crystal & space group & case & functional & result \\
\hline
hexagonal CaPtAs & P$\bar{6}$m2 & - & r²SCAN & density of states within about 0.4 eV of the Fermi level 0.416 states/eV per atom \\
tetragonal Ta$_{2}$Nb$_{2}$Ru(001) slab & I4/mmm & 16.3 Å thin film & GGA-PBEsol & work function 4.13 eV \\
tetragonal Zr$_{3}$Pd$_{4}$Sb$_{4}$ & I$\bar{4}$2m & - & r2SCAN+SOC & theoretical widest gap near the Fermi level 0.783 eV; theoretical gap between filled and empty levels 0.783 eV \\
sodalite-type Ca$_{4}$Al$_{6}$O$_{13}$ & - & In$_\text{Ca}$, 1 of 8 replaced & HSE & theoretical widest gap near the Fermi level 2.927 eV; theoretical gap between filled and empty levels 1.297 eV; net spin moment of the cell 1 μB; largest spin moment on one atom 0.334 μB \\
monoclinic Pd$_{2}$Au$_{7}$CuSn$_{6}$ & Pm & - & HSE & density of states within about 0.4 eV of the Fermi level 0.300 states/eV per atom \\
rhombohedral K$_{4}$RuN$_{6}$O$_{12}$ & R$\bar{3}$ & Ru$_\text{i}^{0}$, 46-atom simulation cell, with respect to the elemental phases & r²SCAN & formation energy 2.02 eV \\
triclinic SnGe$_{13}$ & P1 & Ga$_\text{Ge}$ (site 12 of 13), 1 of 26 replaced & r²SCAN & density of states within about 0.4 eV of the Fermi level 0.135 states/eV per atom \\
orthorhombic Ag$_{3}$SiTe$_{4}$ & Pmn2$_{1}$ & - & GGA-PBEsol & lowest optical phonon at the zone centre (negative if imaginary) 29.16 cm⁻¹ \\